DFT results

the gas-phase dissociation AlHFCl → AlHCl + F; r²SCAN-D4//ωB97X-D3(BJ) (remark: not checked against measurements); bond dissociation energy at 0 K: 6.58 eV
Ir₅Sn₇ [I4mm, no. 107], r2SCAN-relaxed structure; PBEsol + Boltzmann transport with a constant relaxation time (remark: the same calculation in r2SCAN missed its lab check on Hall coefficients for a constant mean free path); ordinary Hall coefficient R0 at 295 K in a weak field parallel to a (negative for electron-like carriers): 8.93 ×10⁻¹⁰ m³/C; ordinary part of the weak-field Hall coefficient at 295 K for H//c (RH < 0 if electron-like): 10.5 ×10⁻¹⁰ m³/C; low-field ordinary Hall constant at 295 K, averaged over field directions (positive if hole-like): 9.47 ×10⁻¹⁰ m³/C